Relaxed structures from a DFT study of these cases, among others:
- the reaction N(surface) + 2 H2O(g) → 2 O(surface) + NH3(g) + 1/2 H2(g) on initially bare TiN(100), after replacing 1.4 N per nm² by 2 O each
- the reaction N(surface) + O2(g) → 2 O(surface) + 1/2 N2(g) on initially bare TiN(100), after replacing 1.4 N per nm² by 2 O each
- the removal of one surface atom as TiO(g) on initially bare TiN(100), after replacing 1.4 N per nm² by 2 O each
- the removal of one surface atom as TiO2(g) on initially bare TiN(100), after replacing 1.4 N per nm² by 2 O each
- the removal of one surface atom as NO(g) on initially bare TiN(100), after replacing 1.4 N per nm² by 2 O each
- the removal of one surface atom as Ti(g) on bare TiN(100)
- the reaction N(surface) + 2 H2O(g) → 2 O(surface) + NH3(g) + 1/2 H2(g) on initially bare TiN(100), after replacing 2.8 N per nm² by 2 O each
- the reaction N(surface) + O2(g) → 2 O(surface) + 1/2 N2(g) on initially bare TiN(100), after replacing 2.8 N per nm² by 2 O each

They can include metastable forms and reference structures, such as a clean host or a free molecule. Learned potentials proposed many of the starting structures, and made any amorphous part.

The surface at one coverage (31 N, 2 O and 32 Ti atoms), relaxed in r2SCAN+rVV10 with the first 32 atoms held:
65
Lattice="8.4487 0 0 0 8.4487 0 0 0 26" pbc="T T F"
N 0 0 2
Ti 2.112 0 2
N 4.224 0 2
Ti 6.337 0 2
Ti 0 2.112 2
N 2.112 2.112 2
Ti 4.224 2.112 2
N 6.337 2.112 2
N 0 4.224 2
Ti 2.112 4.224 2
N 4.224 4.224 2
Ti 6.337 4.224 2
Ti 0 6.337 2
N 2.112 6.337 2
Ti 4.224 6.337 2
N 6.337 6.337 2
Ti 0 0 4.112
N 2.112 0 4.112
Ti 4.224 0 4.112
N 6.337 0 4.112
N 0 2.112 4.112
Ti 2.112 2.112 4.112
N 4.224 2.112 4.112
Ti 6.337 2.112 4.112
Ti 0 4.224 4.112
N 2.112 4.224 4.112
Ti 4.224 4.224 4.112
N 6.337 4.224 4.112
N 0 6.337 4.112
Ti 2.112 6.337 4.112
N 4.224 6.337 4.112
Ti 6.337 6.337 4.112
N 0.006 0 6.246
Ti 2.11 0 6.21
N 4.222 0 6.234
Ti 6.342 0 6.232
N 2.112 2.11 6.239
Ti 4.236 2.129 6.23
N 6.338 2.113 6.241
Ti 8.441 2.176 6.215
Ti 2.061 4.224 6.204
Ti 6.384 4.225 6.175
N 8.443 4.224 6.231
N 2.112 6.339 6.239
Ti 4.236 6.32 6.23
N 6.338 6.336 6.241
Ti 8.441 6.273 6.215
N 4.22 4.225 6.258
Ti 0.037 0 8.226
Ti 4.2 0 8.231
Ti 6.351 2.009 8.232
Ti 2.113 2.083 8.227
Ti 4.137 4.225 8.236
Ti 2.113 6.366 8.227
Ti 6.351 6.439 8.232
N 8.441 2.102 8.344
O 6.34 4.225 8.298
N 8.441 6.348 8.344
N 2.113 0 8.39
N 6.344 0 8.403
N 4.242 2.136 8.393
N 2.138 4.224 8.366
N 4.242 6.314 8.393
Ti 0.045 4.225 8.825
O 8.38 4.224 10.454

A gas (1 O and 1 Ti atoms, net moment 2 μB), relaxed in r2SCAN+rVV10:
2
pbc="F F F"
Ti 0.042 0.026 -0.803
O -0.042 -0.026 0.803

The surface at one coverage (30 N, 4 O and 32 Ti atoms), relaxed in r2SCAN+rVV10 with the first 32 atoms held:
66
Lattice="8.4487 0 0 0 8.4487 0 0 0 26" pbc="T T F"
N 0 0 2
Ti 2.112 0 2
N 4.224 0 2
Ti 6.337 0 2
Ti 0 2.112 2
N 2.112 2.112 2
Ti 4.224 2.112 2
N 6.337 2.112 2
N 0 4.224 2
Ti 2.112 4.224 2
N 4.224 4.224 2
Ti 6.337 4.224 2
Ti 0 6.337 2
N 2.112 6.337 2
Ti 4.224 6.337 2
N 6.337 6.337 2
Ti 0 0 4.112
N 2.112 0 4.112
Ti 4.224 0 4.112
N 6.337 0 4.112
N 0 2.112 4.112
Ti 2.112 2.112 4.112
N 4.224 2.112 4.112
Ti 6.337 2.112 4.112
Ti 0 4.224 4.112
N 2.112 4.224 4.112
Ti 4.224 4.224 4.112
N 6.337 4.224 4.112
N 0 6.337 4.112
Ti 2.112 6.337 4.112
N 4.224 6.337 4.112
Ti 6.337 6.337 4.112
N 0 0 6.243
N 4.224 0 6.243
Ti 0 2.113 6.234
N 2.112 2.112 6.243
Ti 4.224 2.113 6.234
N 6.336 2.112 6.243
N 0 4.225 6.243
N 4.224 4.225 6.243
Ti 2.112 4.307 6.216
Ti 6.337 4.307 6.216
Ti 0 6.337 6.184
N 2.112 6.337 6.237
Ti 4.224 6.337 6.184
N 6.337 6.337 6.237
Ti 2.112 8.366 6.216
Ti 6.337 8.366 6.216
Ti 0 0.105 8.23
Ti 4.224 0.105 8.23
Ti 2.112 2.112 8.224
Ti 6.336 2.112 8.224
Ti 0 4.119 8.23
Ti 4.224 4.119 8.23
N 2.112 0.002 8.339
N 6.336 0.002 8.339
N 2.112 4.223 8.339
N 6.336 4.223 8.339
O 0 6.337 8.322
O 4.225 6.337 8.322
N 0 2.112 8.405
N 4.224 2.112 8.405
Ti 2.112 6.337 8.814
Ti 6.337 6.337 8.814
O 2.115 6.338 10.432
O 6.34 6.338 10.432

The surface at one coverage (28 N, 8 O and 32 Ti atoms), relaxed in r2SCAN+rVV10 with the first 32 atoms held:
68
Lattice="8.4487 0 0 0 8.4487 0 0 0 26" pbc="T T F"
N 0 0 2
Ti 2.112 0 2
N 4.224 0 2
Ti 6.337 0 2
Ti 0 2.112 2
N 2.112 2.112 2
Ti 4.224 2.112 2
N 6.337 2.112 2
N 0 4.224 2
Ti 2.112 4.224 2
N 4.224 4.224 2
Ti 6.337 4.224 2
Ti 0 6.337 2
N 2.112 6.337 2
Ti 4.224 6.337 2
N 6.337 6.337 2
Ti 0 0 4.112
N 2.112 0 4.112
Ti 4.224 0 4.112
N 6.337 0 4.112
N 0 2.112 4.112
Ti 2.112 2.112 4.112
N 4.224 2.112 4.112
Ti 6.337 2.112 4.112
Ti 0 4.224 4.112
N 2.112 4.224 4.112
Ti 4.224 4.224 4.112
N 6.337 4.224 4.112
N 0 6.337 4.112
Ti 2.112 6.337 4.112
N 4.224 6.337 4.112
Ti 6.337 6.337 4.112
Ti 0.049 2.068 6.184
Ti 4.176 2.068 6.184
N 6.337 2.123 6.241
N 4.23 4.221 6.239
N 8.443 4.221 6.239
Ti 2.112 4.258 6.199
Ti 6.337 4.341 6.179
N 2.112 6.33 6.244
N 6.337 6.343 6.211
Ti 4.253 6.376 6.211
Ti 8.42 6.376 6.211
Ti 2.112 8.406 6.21
Ti 6.337 8.354 6.162
N 2.112 2.105 6.27
N 4.229 8.446 6.284
N 8.444 8.446 6.284
Ti 6.336 2.16 8.158
Ti 0.011 4.187 8.192
Ti 4.213 4.187 8.192
O 0.136 6.295 8.228
O 4.089 6.295 8.228
O 6.337 0.115 8.282
N 4.274 2.138 8.322
N 8.399 2.138 8.323
O 6.337 4.149 8.289
N 2.112 4.231 8.339
N 2.112 8.429 8.389
Ti 4.324 0.082 8.533
Ti 8.349 0.082 8.533
Ti 2.113 2.196 8.53
Ti 2.112 6.212 8.594
O 2.112 1.887 10.302
O 2.113 6.526 10.32
O 0.186 8.424 10.264
O 4.038 8.423 10.264
Ti 2.112 0.011 10.352

The surface at one coverage (26 N, 12 O and 32 Ti atoms), relaxed in r2SCAN+rVV10 with the first 32 atoms held:
70
Lattice="8.4487 0 0 0 8.4487 0 0 0 26" pbc="T T F"
N 0 0 2
Ti 2.112 0 2
N 4.224 0 2
Ti 6.337 0 2
Ti 0 2.112 2
N 2.112 2.112 2
Ti 4.224 2.112 2
N 6.337 2.112 2
N 0 4.224 2
Ti 2.112 4.224 2
N 4.224 4.224 2
Ti 6.337 4.224 2
Ti 0 6.337 2
N 2.112 6.337 2
Ti 4.224 6.337 2
N 6.337 6.337 2
Ti 0 0 4.112
N 2.112 0 4.112
Ti 4.224 0 4.112
N 6.337 0 4.112
N 0 2.112 4.112
Ti 2.112 2.112 4.112
N 4.224 2.112 4.112
Ti 6.337 2.112 4.112
Ti 0 4.224 4.112
N 2.112 4.224 4.112
Ti 4.224 4.224 4.112
N 6.337 4.224 4.112
N 0 6.337 4.112
Ti 2.112 6.337 4.112
N 4.224 6.337 4.112
Ti 6.337 6.337 4.112
N 0.01 0.01 6.224
N 4.226 0.005 6.178
Ti 6.23 0.005 6.197
Ti 2.212 0.053 6.197
N 2.114 2.114 6.22
Ti 4.173 2.128 6.245
N 6.335 2.113 6.238
Ti 0.053 2.212 6.197
N 0.005 4.226 6.178
Ti 2.128 4.173 6.245
N 4.218 4.218 6.191
Ti 0.005 6.23 6.197
N 2.113 6.335 6.238
N 6.344 6.344 6.24
Ti 6.32 4.223 6.315
Ti 4.223 6.32 6.315
Ti 0.031 0.03 8.111
O 4.366 1.944 8.244
O 1.944 4.366 8.244
O 8.273 1.921 8.264
Ti 6.375 2.25 8.294
N 6.467 4.248 8.307
Ti 6.271 6.271 8.312
Ti 2.25 6.375 8.294
N 4.248 6.467 8.307
O 8.397 6.509 8.256
O 1.921 8.273 8.264
O 6.509 8.397 8.256
Ti 4.177 1.749 10.034
Ti 1.748 4.177 10.034
Ti 6.716 4.213 10.171
Ti 4.213 6.716 10.171
O 5.858 2.508 10.348
O 2.508 5.858 10.348
O 5.904 5.904 10.438
O 4.128 0.032 10.629
O 2.857 2.857 10.631
O 0.032 4.128 10.629

The surface at one coverage (26 N, 12 O and 32 Ti atoms), relaxed in r2SCAN+rVV10 with the first 32 atoms held:
70
Lattice="8.4487 0 0 0 8.4487 0 0 0 26" pbc="T T F"
N 0 0 2
Ti 2.112 0 2
N 4.224 0 2
Ti 6.337 0 2
Ti 0 2.112 2
N 2.112 2.112 2
Ti 4.224 2.112 2
N 6.337 2.112 2
N 0 4.224 2
Ti 2.112 4.224 2
N 4.224 4.224 2
Ti 6.337 4.224 2
Ti 0 6.337 2
N 2.112 6.337 2
Ti 4.224 6.337 2
N 6.337 6.337 2
Ti 0 0 4.112
N 2.112 0 4.112
Ti 4.224 0 4.112
N 6.337 0 4.112
N 0 2.112 4.112
Ti 2.112 2.112 4.112
N 4.224 2.112 4.112
Ti 6.337 2.112 4.112
Ti 0 4.224 4.112
N 2.112 4.224 4.112
Ti 4.224 4.224 4.112
N 6.337 4.224 4.112
N 0 6.337 4.112
Ti 2.112 6.337 4.112
N 4.224 6.337 4.112
Ti 6.337 6.337 4.112
N 4.229 0.002 6.245
N 6.333 2.11 6.244
Ti 8.428 2.134 6.225
Ti 4.244 2.166 6.175
N 0.002 4.228 6.244
Ti 2.164 4.242 6.18
N 4.224 4.224 6.201
Ti 6.285 4.276 6.226
N 2.11 6.332 6.244
Ti 4.279 6.281 6.229
N 6.337 6.336 6.201
Ti 8.395 6.317 6.175
Ti 2.133 8.429 6.226
Ti 6.318 8.397 6.179
N 2.114 2.114 6.267
N 8.447 8.447 6.268
O 6.305 0.123 8.232
O 4.258 1.999 8.234
O 6.472 4.089 8.187
O 1.988 4.256 8.232
O 0.112 6.303 8.234
O 4.098 6.463 8.185
N 8.42 2.141 8.346
Ti 2.164 2.152 8.349
N 2.144 8.418 8.347
Ti 8.408 8.396 8.349
Ti 6.225 2.19 8.509
Ti 8.37 4.338 8.509
Ti 2.192 6.242 8.506
Ti 4.32 8.368 8.505
O 4.027 0.032 10.258
O 0.163 0.165 10.283
O 1.947 1.949 10.286
O 6.535 2.083 10.255
Ti 8.416 2.145 10.28
O 0.028 4.026 10.255
O 2.079 6.535 10.258
Ti 2.149 8.414 10.288

The surface at one coverage (24 N, 16 O and 32 Ti atoms), relaxed in r2SCAN+rVV10 with the first 32 atoms held:
72
Lattice="8.4487 0 0 0 8.4487 0 0 0 26" pbc="T T F"
N 0 0 2
Ti 2.112 0 2
N 4.224 0 2
Ti 6.337 0 2
Ti 0 2.112 2
N 2.112 2.112 2
Ti 4.224 2.112 2
N 6.337 2.112 2
N 0 4.224 2
Ti 2.112 4.224 2
N 4.224 4.224 2
Ti 6.337 4.224 2
Ti 0 6.337 2
N 2.112 6.337 2
Ti 4.224 6.337 2
N 6.337 6.337 2
Ti 0 0 4.112
N 2.112 0 4.112
Ti 4.224 0 4.112
N 6.337 0 4.112
N 0 2.112 4.112
Ti 2.112 2.112 4.112
N 4.224 2.112 4.112
Ti 6.337 2.112 4.112
Ti 0 4.224 4.112
N 2.112 4.224 4.112
Ti 4.224 4.224 4.112
N 6.337 4.224 4.112
N 0 6.337 4.112
Ti 2.112 6.337 4.112
N 4.224 6.337 4.112
Ti 6.337 6.337 4.112
N 0.001 0.004 6.226
N 2.109 2.116 6.156
Ti 4.226 2.072 6.221
N 6.334 2.107 6.155
Ti 8.447 2.152 6.223
N 0.005 4.228 6.203
Ti 2.079 4.22 6.249
N 4.232 4.221 6.226
Ti 6.379 4.231 6.221
N 2.119 6.339 6.173
N 6.343 6.334 6.175
Ti 2.147 8.445 6.224
N 4.224 8.445 6.203
Ti 6.303 0.001 6.253
Ti 0.014 6.306 6.265
Ti 4.232 6.368 6.267
O 6.417 0.034 8.23
O 2.214 4.166 8.228
O 4.22 6.224 8.245
O 0.035 6.448 8.244
Ti 0.016 0.023 8.272
O 1.98 0.138 8.288
O 8.38 2.044 8.273
O 4.166 2.19 8.26
O 6.231 4.083 8.302
Ti 4.28 4.203 8.266
Ti 3.094 1.164 9.32
Ti 7.35 3.083 9.362
Ti 6.227 0.085 10.018
Ti 2.054 4.108 10.011
Ti 0.155 6.307 10.039
Ti 4.209 6.398 10.044
O 0.04 4.331 10.231
O 4.195 8.407 10.206
O 3.917 4.52 10.256
O 8.109 8.113 10.269
O 6.45 1.923 10.4
O 2.193 2.296 10.403
O 1.934 6.123 10.412
O 5.965 6.622 10.477
